Computed values

crystal	space group	theory	remark	highest zone-center phonon [cm-1]
Ti₃GaC	P4/mbm, tetragonal	PET-OMAD-S (machine-learned potential)	doubtful; without LO-TO splitting	722
V₂Ni₁₃	P-1, triclinic	PET-OMat-S (machine-learned potential)	without LO-TO splitting	282
Hf₄NiGe	I422, tetragonal	PET-OMat-S (machine-learned potential)	without LO-TO splitting	231
NiTa₂S₆	C2/m, monoclinic	rVV10	without LO-TO splitting	382
HfZr₂Co₃	P-3m1, trigonal	r²SCAN	doubtful; without LO-TO splitting	206
Ni₂AgCuIn₂	P3m1, trigonal	MACE-MPA-0 (machine-learned potential)	without LO-TO splitting	191
Bi₂PoSe₂	R3m, rhombohedral	vdW-DF-C09	without LO-TO splitting	159
Ni₅Si₂	Cccm, orthorhombic	PET-OMat-S (machine-learned potential)	without LO-TO splitting	412
MgScHfFe	P4mm, tetragonal	PET-OMat-S (machine-learned potential)	without LO-TO splitting	231
Mg4Au2In	R-3m	MACE-MPA-0 (machine-learned potential)	without LO-TO splitting	253
LaFeAl₄	Pmma, orthorhombic	GGA-PBEsol	without LO-TO splitting	438
Sc4PdNi2Zn	R-3m	PET-OMat-S (machine-learned potential)	without LO-TO splitting	240
WFe₂Ni	I-4m2, tetragonal	GGA-PBEsol	without LO-TO splitting	278
Mg3Y2Au4	P-3m1	PET-OMAD-S (machine-learned potential)	without LO-TO splitting	240
VCr2Mn3	P4/mmm	GGA-PBEsol	without LO-TO splitting	300
TiTa₂Nb₂	C2/m, monoclinic	PET-OMat-S (machine-learned potential)	without LO-TO splitting	174